formula	symmetry	system	method	remark	result
Sr₂MnAs₂	Ibam	-	r2SCAN + spin-orbit coupling	-	Mn orbital magnetic moment (spin quantization axis along [1 −0.20 0]) 0.016 Bohr magnetons; Mn orbital magnetic moment (spin quantization axis along [0.73 1 0]) 0.016 Bohr magnetons
La2CoN	Immm	-	r2SCAN + spin-orbit coupling	-	magnetocrystalline anisotropy coefficient 0.22 MJ/m³; E_MAE 0.13 meV per magnetic atom
BaPtAuSn2	P4/nmm	-	r2SCAN meta-GGA	-	V_zz at the Au nucleus -1.93 ×10²¹ V/m²; EFG asymmetry parameter η at the Au site 0.00; size of the Au NMR quadrupolar coupling C_Q 25.6 MHz; highest Au NQR frequency 12.8 MHz
titanite-type CaAlTaO₅	-	W incorporated on the Ta sublattice, at the allowed chemical potentials that minimize its formation energy	r2SCAN with HSE06 band edges	further charges may be stable	formation energy at the VBM for charge state +1 -3.09 eV; formation energy at the VBM for charge state 0 0.95 eV; formation energy at the VBM for charge state -1 5.61 eV; formation energy at the VBM for charge state -2 10.91 eV; formation energy at the VBM for charge state -3 17.24 eV